| crystal | space group | functional | softest optical mode frequency at q = 0 (negative if unstable) [cm-1] |
|---|---|---|---|
| InGa5Bi6 | P3m1 | PET-OMAD-S (machine-learned potential) | 16.06 |